Calculated properties

Q: What does r2SCAN-D4//ωB97X-D3(BJ) give for the gas-phase dissociative ionization e⁻ + SeH(iPr) → Se(iPr) + H⁺ + 2 e⁻ (remark: not checked against measurements)?
A: The thermochemical threshold energy at 0 K is 16.78 eV.

Task: estimate the ωB97M-V//r2SCAN+rVV10 result for the reaction Zr* + F* + Sn(acac)2(g) → Zr(acac)* + SnF(acac)(g) at a top Zr atom (originally bonded to already come out onto the surface, 6.4 Å from its site, and has 6 F) on fluorinated monoclinic ZrO2(-111), with 18.0 F per nm² (in a rebuilt form of the surface, 1.33 nm² cell) (remark: not checked against measurements; includes a rearrangement of the surface; the surface has many rebuilt forms, and lower ones may exist; the surface is metastable, as it has a lower form).
Answer: reaction energy of the ligand's uptake -1.18 eV

Task: estimate the ωB97X-D3(BJ) result for gaseous SiFBr (name: bromofluorosilylene).
Answer: zero-point energy 0.095 eV

Task: estimate the transition-state theory on optB88-vdW//r2SCAN+rVV10 result for the reaction [CO2]H* + RuO4 → [CO2]ORuO2(OH)* at a full inhibitor layer of HCOOH (bound by HCOOH + NH2* → CHO2* + NH3; 4.3 per nm²) on a-Si₃N₄ with 4.3 NH₂/nm² and 4.3 NH/nm² (1.16 nm² cell, gas at 10 Pa) (remark: not checked against measurements; its edge-sharing tetrahedra may be unusually reactive; one patch of a glass that a learned potential made; the slab has a lower form; with estimated vibrations).
Answer: Arrhenius activation energy of the reaction from the adsorbed state (250 °C) 0.69 eV, log10 of the rate constant of the reaction from the adsorbed state in s⁻¹ (250 °C) 4.4, log10 of the reverse rate constant in s⁻¹ (250 °C) -7.3 and log10 of the reaction probability per collision (250 °C) -6.3